Crystal & Symmetry & Functional & ΔE$_f$ [eV atom⁻¹] & experiment \\
\hline
SrPa$_2$O$_6$ & Cmmm & r2SCAN & -3.81 & - \\
Na$_2$MgF$_4$ & I4/mmm & r2SCAN+rVV10 & -3.32 & - \\
Ca(OH)$_2$·H$_2$O & Pmm2 & r2SCAN+D3 & -1.53 & - \\
Zr$_3$O$_4$S$_2$ & I4/mmm & PBE & -2.77 & - \\
V3Pt & Fm-3m & PBE & -0.26 & - \\
TiFe$_2$P$_2$ & P$\bar{3}$m1 & r2SCAN & -0.64 & - \\
SrPdIn & Pnma & r2SCAN & -0.72 & - \\
LiYbO2 & I41/amd & r2SCAN & -2.91 & - \\
Ni2AlP2 & I4/mmm & r2SCAN & -0.24 & - \\
PaNiGe & Pnma & r2SCAN & -0.61 & - \\
Pa & Fm-3m & r2SCAN & 0.03 & - \\
TlCuZrTe$_3$ & Cmcm & HSEsol & -0.70 & - \\
FePtAu & P4mm & r2SCAN & -0.17 & - \\
Li$_5$Ti$_3$O$_8$ & F222 & r2SCAN & -2.87 & - \\
PdThS2 & Pnma & r2SCAN & -1.58 & - \\
MgSO4·H2O & C2/c & r2SCAN & -1.80 & formation enthalpy -382.9 kcal/mol for MgSO4(H2O)1 (298 K, crystalline) \\
Sr$_2$NiCoO$_6$ & I4/mmm & r2SCAN+U & -1.80 & - \\
PN$_2$H & P2$_1$2$_1$2$_1$ & r2SCAN & -0.48 & - \\
Ca$_2$VO$_3$Cl & P4/nmm & r2SCAN & -2.90 & - \\
TmMn$_4$Ge$_2$ & Cmmm & r2SCAN & -0.39 & - \\
Ra$_2$NiTeO$_6$ & Fm$\bar{3}$m & r2SCAN & -1.99 & - \\
CrAg$_6$Ge$_6$ & P$\bar{3}$m1 & PBE & 0.20 & - \\
Na$_2$PtS$_2$ & Immm & r2SCAN & -1.01 & - \\
Ni$_2$MnSi & I4/mmm & r2SCAN & -0.44 & - \\
Zr$_8$O & P$\bar{3}$m1 & r2SCAN & -0.66 & - \\
KMnAs & P4/nmm & r2SCAN+rVV10 & -0.69 & - \\
CsNaSc2S4 & R-3m & r2SCAN+rVV10 & -2.00 & - \\
YAlF$_6$ & Fm$\bar{3}$m & PBE0 & -4.05 & - \\
H$_2$S & Pbcm & r2SCAN+D4 & -0.17 & - \\
KNiAsO4 & R-3 & PBE & -1.30 & - \\
SnGe$_2$P$_4$ & I$\bar{4}$ & r2SCAN & 0.03 & - \\
NbFeB & P$\bar{6}$2m & r2SCAN & -0.51 & - \\